Calculated properties

* reduced-density amorphous InGaZnO$_4$ (ρ = 4.75 g cm⁻³), Zn atom (bonded to 4 O; 2.89 Å from the defect) at interstitial H (charge +1; as a hydroxyl; nearest metals In at 2.5 Å, In at 2.6 Å, In at 2.7 Å, Zn at 2.9 Å and Ga at 3.2 Å): LAK on r2SCAN geometries (remark: such values missed their lab check; a learned potential made the glass) ⁶⁷Zn quadrupole coupling C_Q (eQV_zz/h) 34.0 MHz
* a-In-Zn-O (cation ratio In:Zn = 1:2), O atom (bonded to 2 In and 2 Zn at 1.92 to 2.20 Å), sample 2, generated by quenching, no defect introduced: HSE06 on r2SCAN geometries (remark: such values missed their lab check; a learned potential made the glass) ¹⁷O quadrupolar coupling constant C_Q -4.08 MHz
* gaseous AlEtCl, name: chloro(ethyl)aluminium: ωB97M-V without VV10//ωB97X-D3(BJ) total dipole moment 2.12 D
* NH$_2$/NH-terminated amorphous Si$_3$N$_4$ (4.3 NH$_2$/nm², 4.3 NH/nm²), bis(ethylcyclopentadienyl)ruthenium adsorbed on a full inhibitor layer of HCOOH (bound by HCOOH + NH2* → CHO2* + NH3; 4.3 per nm²), in-plane cell area 1.16 nm²: transition-state theory on ωB97M-V//r2SCAN+rVV10 (remark: not checked against measurements; one patch of a glass that a learned potential made; the slab has a lower form; with estimated vibrations) Arrhenius E$_{des}$ for intact molecular desorption at 250 °C 1.12 eV, log10 k$_{des}$ (k$_{des}$ in s⁻¹) for desorption of the intact molecule at 150 °C 4.8, log10 k$_{des}$ (k$_{des}$ in s⁻¹) for desorption of the intact molecule at 250 °C 7.4, log10 k$_{des}$ (k$_{des}$ in s⁻¹) for desorption of the intact molecule at 350 °C 9.1
* reaction TaH(Cp)* → TaH* + (Cp)* on Si-terminated TaSi2(10-12): harmonic transition-state theory on optB88-vdW//rev-vdW-DF2 (remark: the same calculation in rev-vdW-DF2 missed its lab check on barriers) log10 k$_f$(200 °C) in s⁻¹ -16.3, log10 k$_f$(300 °C) in s⁻¹ -11.2, log10 k$_f$(400 °C) in s⁻¹ -7.6
* hexagonal pentatitanium trisilicide (P6$_3$/mcm), (10$\bar{1}$0) slab, outer planes as cut: Ti2/Si2/Si2/Ti2 at depths of 0.0/0.4/1.8/2.1 Å: rev-vdW-DF2 (remark: not checked against measurements) E$_{surf}$ (at mid-range chemical potentials) 3.06 J m⁻², E$_{surf}$ (Si-poor limit) 3.24 J m⁻², E$_{surf}$ (Si-rich limit) 2.88 J m⁻²
* sinoite (disilicon dinitride oxide), $\mathrm{N_{O}}$, charge 0, spin 1/2, about Cs symmetry, nucleus: N with 2 Si at 1.70 Å, part of the defect and with the most spin: DFT-HSE06 isotropic hyperfine parameter A$_{iso}$ of ¹⁴N 25.9 MHz, nitrogen-14 anisotropic hyperfine parameter (A∥ − a)/2 37.9 MHz, ¹⁴N NQCC 5.48 MHz, quadrupolar asymmetry parameter η$_Q$ 0.51, integrated spin magnetization in the atom's Voronoi volume 0.825 electrons, atomic s spin population ρ$_s$ (PAW sphere) 0.019 electrons
* P42/nmc-phase HfO$_2$ whose cation sites are 3.12% La and whose anion sites are 1.56% F, no applied stress, one SQS realization with cell contents Hf$_{31}$LaO$_{63}$F: r2SCAN+rVV10 (remark: not checked against measurements; the tetragonal cell is distorted, and is tetragonal only on average) direction-averaged optical permittivity 4.71
* bare Cu(111), (dimethylamino)dimethyl(octyl)silane adsorbed, 1.48 nm² cell, gas at 10 Pa: transition-state theory on optB88-vdW//r2SCAN+rVV10 (remark: not checked against measurements; crowded by its periodic images) common logarithm of the fraction of sites occupied by the intact molecule at equilibrium at 250 °C, disregarding reactions -0.6
* free-standing HfO$_2$ slab (parent phase: monoclinic P21/c, orientation: ($\bar{1}$01), cation layers: 8), 2 O replaced by 2 F apiece on each surface per 35 Å² cell: one-shot HSE06 on r2SCAN+rVV10 orbitals and geometries (remark: not checked against measurements; the k-mesh can miss a band edge) EA (bulk band edge, mean of both faces) 4.25 eV
* SiH$_4$ on O-precovered Pt(111) (quarter monolayer, fcc hollows, 2×2 periodicity), coverage 0.94 per nm², reacted: split into SiH (on O and Pt) and 3 × H (on Pt), 3 Si-H bonds opened: rev-vdW-DF2 (remark: not checked against measurements; other products may be lower) reactive adsorption energy relative to the gas-phase molecule (negative = exothermic) -3.50 eV
* polar Pca2₁ phase of ZrO$_2$ with 6.25 cat.% Gd and compensating vacancies on 1.56% of O sites, film orientation (111), biaxial strain -2%, one Zr$_{30}$Gd$_2$O$_{63}$ SQS, switching path: uniform, via tetragonal: HSE06 on r2SCAN+rVV10 geometries (remark: the polar phase is strongly distorted; 4f levels left out) calculated band gap E$_g$ (at the transition state) 5.25 eV
* OH-terminated amorphous SiO$_2$ (4.1 OH nm⁻²), reaction O-H* + MoO2Cl2 → O-MoO2Cl* + HCl at a full inhibitor layer of dichlorodimethylsilane (bound by SiMe2Cl2 + H* → SiC2H6Cl* + HCl; 2.8 per nm²), 1.45 nm² periodic slab, gas held at 10 Pa: transition-state theory on HSE06-D3(BJ)//r2SCAN+rVV10 (remark: not checked against measurements; one patch of a glass that a learned potential made; the slab has a lower form; with estimated vibrations) Arrhenius activation energy at 400 °C, relative to the adsorbed state 0.86 eV, base-10 logarithm of the unimolecular rate constant from the adsorbed state in s⁻¹ at 400 °C 5.4, log10 of the rate constant of the reverse reaction in s⁻¹ at 400 °C 11.1, decadic logarithm of the reaction probability per incident molecule at 400 °C -7.9
* TiBr$_4$ on Si(100)-(2×1) with each dimer atom capped by a single Cl, molecular adsorbate, areal density 0.85 nm⁻²: r2SCAN+rVV10 net Bader charge of the adsorbate 0.01 e, change in vacuum level on adsorption 0.05 eV
* reaction Cu(acac)2* → Cu(CH3C(O)CHC(CH2)O)(acac)* + H* on Al-terminated θ-CuAl2(001), acac: acetylacetonate: harmonic transition-state theory on rev-vdW-DF2 (remark: this method missed its lab check on barriers; it probably has a faster way to split) log10 of the reactive sticking probability at 300 °C 0.0
* perovskite SrTiO3 with 2 Ca for Sr in 8 formula units, one quasi-random cell, stress-free, space group Pmm2, pseudocubic axes a ≤ b ≤ c, single domain at 0 K and fixed strain: r2SCAN+rVV10 with PBEsol's Born charges and ε∞ (remark: this method missed its lab check; the perovskite cell's tilts and polarity may come from its cation order; the cell is polar, so this may be a frozen ferroelectric's response; omits the quantum motion that keeps real SrTiO3 non-polar) large-signal permittivity along a over ±1 MV/cm 216, electric-field-induced polarisation in the a direction at 1 MV/cm 19.06 μC cm⁻², a-axis stored energy density U at 1 MV/cm 6.48 J/cm³